First-principles data

At the r2SCAN level, Os2TaZrSi2 [Pmn21] shows a total magnetic moment per atom of 0.00 μ_B/atom.